Calculated properties

- InGaAsN (I2₁2₁2₁): GGA-PBEsol calculated bandgap energy 0.00 eV